When the reaction Si-OH + NH3 → Si-NH2 + H2O of one molecule with one Si-OH bond in amorphous SiO2 (OH/Si = 1/6, modeled as Si36O75H6) (at one 1.61 Å bond picked for a low transition state, with the attacked Si bonded to 4 O, and the leaving O to 1 H and 1 Si at an angle of 131° to the bond) is calculated with PBE0-D3(BJ) on r2SCAN+rVV10 geometries (remark: the same calculation in r2SCAN+rVV10 missed its lab check on reaction energies; the glass is a bond-switching model), the reaction energy (relative to the gas-phase molecule and pristine glass, by-product in the gas phase, negative if exothermic) is 0.56 eV.
When the reaction O-H* + HfCp2Cl2 → O-Hf(C5H5)2Cl* + HCl (HfCp2Cl2 = dichlorobis(cyclopentadienyl)hafnium) on TiN(111), with a full layer of O in the places of the next N, and H on one O in three (0.93 nm² cell, gas at 10 Pa) is calculated with transition-state theory on rev-vdW-DF2//r2SCAN+rVV10 (remark: this method missed its lab check on sticking probabilities; a lower path may exist), the Arrhenius activation energy for reaction from the adsorbed state (250 °C) is 1.42 eV, the base-10 logarithm of the unimolecular rate constant from the adsorbed state in s⁻¹ at 250 °C is -2.4, the log10 of the reverse rate constant in s⁻¹ at 250 °C is 8.5 and the log10 of the fraction of impinging molecules that react at 250 °C is -12.3.
We ran HSE06-D3//r2SCAN+rVV10 on SiMe3(NMe2) adsorbed on bare β-Ga2O3(010) (coverage 0.73 per nm², intact) (remark: not checked against measurements; the surface is metastable, as it has a lower form) and found that its adsorption energy, defined as E(adsorbate/surface) − E(surface) − E(free adsorbate) is -2.04 eV.
When the etch step (*O)2GeF2 + HF(g) → (*O)GeF3 + *OH (HF breaking the Ge-O back bond; once the site has reacted with 1 HF; Ge in place of the reacting Si atom) on α-cristobalite SiO2(101) slab terminated by 4.9 single Si–OH groups per nm² of surface (1.63 nm² cell) is calculated with r2SCAN+rVV10, the ZPE(TS) − ZPE(adsorbed reactant) is -0.07 eV, the transition-state ZPVE relative to that of the separated reactants is 0.02 eV, the ZPE correction to the reactant adsorption energy is 0.09 eV and the ΔE_ZPE for forming the product from the separated reactants is 0.11 eV.
We ran LC-ωPBE-D3(BJ)/SMD//B3LYP-D4 on the Ga(OH)2(H2O)-OSn(OH)3 + HCl reaction in water (Ga-O cleavage, cluster model of In, Ga, Zn or Sn oxide, e.g. IGZO, ITO) (3 further explicit waters, etchant at 1 mol/L, its parts already together, a path on which the metal first binds the new group) (remark: this method missed its lab check; includes the metal's uptake of water; the metal may hold too few waters; forms with a further bridge, which can be much lower, were left out) and found that its relative Gibbs energy of the pre-reactive complex (25 °C, separated reactants as zero) is -87.1 kJ mol⁻¹, its ΔG_TS1 referenced to the separate reactants (Ga–Cl bond making and H transfer, T = 25 °C) is -76.7 kJ mol⁻¹, its Gibbs free energy of the intermediate (bond intact, new non-water ligand on the metal) relative to the separated reactants at 25 °C is -99.4 kJ mol⁻¹ and its free energy of the product complex with respect to the isolated reactants at 25 °C is -97.7 kJ mol⁻¹.
When the reaction Si-CH3 + HBr → Si-Br + CH4 of one molecule with one Si-CH3 bond in amorphous SiCN:H dielectric whose H atomic fraction is 39% (represented by Si36N22C28H54) (at one 1.88 Å bond picked for a low transition state, with the attacked Si bonded to 1 N and 3 C, and the leaving C to 3 H and 1 Si at angles of 106°, 112° and 116° to the bond, with the molecule beside it, before it reacts) is calculated with r2SCAN+rVV10 (remark: the glass is a bond-switching model), the net Bader charge of the silicon atom under attack is 2.83 e, the partial charge (Bader) on the leaving C is -0.77 e, the Bader charge on the Br atom of the molecule is -0.14 e and the net atomic charge of the transferred H from Bader analysis is 0.16 e.
When the aqueous oxidation of the Si-Si bond of SiH2(OH)-SiH2F (a cluster model of silicon) by H2O2 (3 further explicit waters, etchant at 1 mol/L, an alternative to the lowest path found, multistep oxidation) is calculated with LC-ωPBE-D3(BJ)/SMD//B3LYP-D4 (remark: this method missed its lab check), the Δ‡G at 25 °C (greatest increase from the reactants or any preceding local minimum) is 113.1 kJ mol⁻¹.
When P at the Σ11 STGB (boundary plane (113), tilt axis [1-10]) in fcc Ir (substituting for Ir, 1.17 solute atoms per nm²) is calculated with PBEsol + Landauer transport (remark: the same calculation in r2SCAN missed its lab check on pure metals' clean boundaries; may not be converged), the ΔγGB (specific resistance change from the clean GB) is 0.074 fΩ m², the resistance–area product (RA) is 0.353 fΩ m², the 1 − T̄ (T̄ = mean electron transmission probability) is 42.0 % and the areal Landauer conductance is 1.190 ×10¹⁵ S/m².
We ran TASK on r2SCAN+rVV10 geometries on a shorted capacitor of tetragonal (P4mm) PbTiO3 (001) between IrO2-ended SrIrO3(001) electrodes (17 cation planes thick, ending in PbO, cubic perovskite SrIrO3 strained to fit the film, abrupt single-domain model) (remark: not checked against measurements; a band edge is near the Fermi level in r2SCAN+rVV10, so carriers may spill into the film) and found that its Ez in the film (+z along the out-of-plane polarization) is -3.8 MV/cm.
We ran DFT-r2SCAN on a Zn atom (bonded to 5 O; to 4 O without the defect; 2.82 Å from the defect) at interstitial H (charge +1; as a hydroxyl; nearest metals Ga at 2.5 Å, Zn at 2.7 Å, Zn at 2.7 Å, In at 2.8 Å and Zn at 2.8 Å) in InGaZnO4 (amorphous, quench rate = 3 K/ps) (remark: not checked against measurements; a learned potential made the glass; without the cell's charged background, about 0.2 eV higher per unit of positive charge; with the core hole its sign may differ) and found that its initial-state Zn 1s core-level binding energy shift relative to the Zn average in the defect-free film is 0.00 eV and its initial-state zinc 1s core-electron binding energy minus that of the same atom without the defect is 0.00 eV.
We ran PBEsol on HSE06 geometries on N on O's site next to a vacancy of O in rutile GeO2 (P42/mnm) (charge +2, spin 1/2, about C2v symmetry, nucleus: O with 3 Ge at 1.87 to 1.90 Å, 5.15 Å from the atom with the most spin, mean of 4 alike) and found that its isotropic hyperfine parameter a for ¹⁷O is -0.64 MHz, its electron–nuclear dipolar coupling constant T for ¹⁷O (A∥ = A_iso + 2T) is -0.83 MHz, its quadrupolar coupling constant χ of oxygen-17 is 7.78 MHz and its integrated spin magnetization in the atom's Voronoi volume is 0.004 electrons.
When the reaction MoF6* + SiCl3* → MoF5* + SiCl3F* on Si-terminated Mo3Si(110) is calculated with optB88-vdW//rev-vdW-DF2 (remark: the same calculation in rev-vdW-DF2 missed its lab check; the saddle is only one stage's, and another may be higher; DFT didn't follow the whole path), the activation barrier with respect to the separately adsorbed reactants is 1.04 eV.
When O at an interstitial site in amorphous In-Ga-Zn oxide (In:Ga:Zn = 3:1:1 at. ratio) (at a site where it rests at charge 0 as a peroxide ion, with O bonded to Zn at 1.96 Å, In at 2.22 Å, In at 2.26 Å, and O bonded to Ga at 2.03 Å, Zn at 2.05 Å, In at 2.59 Å) is calculated with DD-PBE0 (remark: a learned potential made the glass; not checked against measurements, and a related check on crystals missed; a single hole may be bound too weakly; one site in one model; a lower form of another sort isn't counted), the effective electron–electron correlation energy U is -0.62 eV.
We ran DFT-r2SCAN on a Ca dopant on a Si site (Ca_Si) in 4H-silicon carbide (on the 2a site with 4 C neighbours at a mean 1.88 Å) (remark: the spin is unsure) and found that its unpaired electron count at charge +1 is 3, its unpaired electron count at charge 0 is 2, its unpaired electron count at charge -1 is 1, its unpaired electron count at charge -2 is 0.0, its on-site magnetic moment of Ca in the +1 charge state, integrated over the PAW sphere is 0.21 Bohr magnetons and its on-site magnetic moment of Ca in the 0 charge state, integrated over the PAW sphere is 0.13 Bohr magnetons.
We ran PBEsol ΔSCF on r2SCAN geometries on C at a substitutional site neighboring an interstitial O atom (C_Si–O_i) in diamond cubic silicon (Fd-3m) (charge 0, atom: C with 4 Si at 1.95 to 2.03 Å, part of the defect) (remark: such values missed their lab check; one k-point can split like atoms by about 0.3 eV) and found that its C 1s BE shift referenced to the carbon-on-silicon defect with charge 0 is -0.18 eV.
We ran r2SCAN ΔSCF on r2SCAN+rVV10 geometries on an N atom (bonded to 2 C and Hf, and to Rh of the surface; one of 3 alike) of intact adsorbed HfCp(NMe2)3 on bare Rh(111) surface (coverage 1.01 per nm²) (remark: not checked against measurements) and found that its N 1s binding energy shift with respect to N bound to 2 C and one Hf in gaseous CpHf(NMe2)3 after addition of the adsorbate-free surface's work function is 1.24 eV, its initial-state part of the N 1s shift (relative to N bonded to 2 C and Hf in gaseous HfCp(NMe2)3, after adding the adsorbate-free surface's work function) is 3.57 eV and its final-state (screening) part of the N 1s shift (relative to N bonded to 2 C and Hf in gaseous HfCp(NMe2)3, after adding the adsorbate-free surface's work function) is -2.33 eV.